First-principles data

crystal  symmetry  functional  remark  energy relative to the composition-weighted average of SiN₂ and GeN₂ in their Pa3̄ forms [meV atom⁻¹]
ordered Si₀.₆₂₅Ge₀.₃₇₅N₂  P1̄, No. 2  MS1  doubtful: it includes the strain energy of another functional's geometry  14.69